DFT results

HSE12s predicts that the palladium silver gallium fluoride PdAg$_2$GaF$_6$ (#2) has a computed bandgap of 0.0 eV.
DFT (LDA) predicts that ordered Cs$_{0.5}$K$_{0.25}$Rb$_{0.25}$Mg$_{0.5}$Cd$_{0.5}$Sb (#42) has an atomic volume of 33 Å^3/atom.
MACE-MPA-0 (machine-learned potential) predicts that a Zn substitutional on Ni (ZnNi) in beta-NiMn (substituted fraction x = 1/16) has a substitution energy of 0.3 eV.
r2SCAN+rVV10 gives the intermetallic CoPd$_2$ (001) surface (#139) (5.5 Å thick layer) a DOS within ~0.2 eV of E$_F$ of 0.554 states/eV per atom, a spin polarisation in the vicinity of the Fermi level of -38.03 % and a maximum spin magnetic moment on a single atom of 2.270 μB.
DFT-HSE06 predicts that the (010) face of bismuth indium telluride Bi$_3$InTe$_6$ (#36) (7.6 Å thick layer) has a computed direct band gap of 1.361 eV.
DFT-r2SCAN predicts that the CrB-type YGe (100) surface (#63) (4.2 Å thick layer) has a DOS within ~0.2 eV of E$_F$ of 0.542 states/eV per atom.
r2SCAN+rVV10 gives neutral Li on the Fe site (LiFe) (site 3 of 3) in lithium niobium iron oxide Li$_4$NbFe$_3$O$_{12}$ (#3) (cell size N$_{atoms}$ = 40) (remark: not the ground state) a cell spin magnetic moment of 15 μB and a maximum spin magnetic moment on a single atom of 2.386 μB.
rMS-RPBEl predicts that an As substitutional on S (AsS) (site 2 of 3) in HfSn$_2$S$_3$Se$_3$ (#156) (substituted fraction x = 1/12) (remark: doubtful: the moment doesn't fit the electron count, so bands are partly filled on this k-mesh) has a cell spin magnetic moment of 0.778 μB and a maximum spin magnetic moment on a single atom of 0.161 μB.
DFT-r2SCAN gives a Ba substitutional on Sr (BaSr) in intermetallic Sr$_3$Pt$_4$Zn$_4$ (#217) (16.7% Ba-doped) a DOS within ~0.4 eV of E$_F$ of 0.346 states/eV per atom.
DFT-HSE06 gives a Lu substitutional on Gd (LuGd) in gadolinium lanthanum oxide GdLa$_3$O (#65) (substituted fraction x = 1/6) a DOS within ~0.4 eV of E$_F$ of 0.686 states/eV per atom, a spin polarisation in the vicinity of the Fermi level of 0.60 %, a cell spin magnetic moment of 7.198 μB and a maximum spin magnetic moment on a single atom of 7.866 μB.
DFT-r2SCAN gives intermetallic Ti$_2$Ag$_5$ (#139) an atomic volume of 17 Å^3/atom.
DD-r2SCANH gives B$_3$N$_2$P (#21) a computed widest DOS gap near the Fermi level E$_F$ of 2.687 eV and a computed electronic gap between occupied and empty levels of 2.687 eV.
DFT-r2SCAN gives ordered NiGe$_{0.5}$Si$_{0.5}$ (#11) a minimum atomic pair distance r$_{min}$ of 2.263 Å.
DFT-r2SCAN predicts that ordered Cd$_{0.125}$Zn$_{0.875}$S$_{0.875}$Se$_{0.125}$ (#156) has an a-axis length of 3.860 Å and a c-axis lattice parameter of 25.52 Å.
HSE03 predicts that a Mn substitutional on Ir (MnIr) in intermetallic IrCo$_2$Al$_3$ (#123) (substituted fraction x = 1/4) has a DOS within ~0.4 eV of E$_F$ of 0.292 states/eV per atom, a spin polarisation in the vicinity of the Fermi level of -7.35 %, a cell spin magnetic moment of 9.375 μB and a maximum spin magnetic moment on a single atom of 3.876 μB.
DFT-HSE06 predicts that neutral Ga on the In site (GaIn) (site 1 of 5) in In$_5$Ga$_2$PSb$_6$ (#8) (42-site supercell, all Δμ = 0 relative to the elemental phases) (remark: doubtful: it includes the strain energy of another functional's geometry) has an energy of formation of -0.1 eV.